Calculated properties

When an H atom (neighbours Ga at 1.61 Å (which has 3 O), Zn at 2.16 Å (4 O), In at 2.26 Å (5 O); nearest O at 2.42 and 2.67 Å) at an O vacancy holding one H (charge 0; as H on metal; the missing O was bonded to 1 In, 2 Ga and 1 Zn; nearest metals Ga at 1.8 Å, Zn at 2.1 Å, In at 2.3 Å, Ga at 2.4 Å and In at 3.3 Å) in InGaZnO4 in the amorphous state is calculated with HSE06 on r2SCAN geometries (remark: not checked against measurements; a learned potential made the glass; it may ionize in a larger cell; this form is never the stable one in HSE06), the A_iso(¹H) is 5.5 MHz, the principal value of A(¹H) with the smallest magnitude is 4.7 MHz, the intermediate-magnitude principal value of the ¹H hyperfine tensor is 5.2 MHz and the principal ¹H hyperfine coupling constant of greatest magnitude is 6.6 MHz.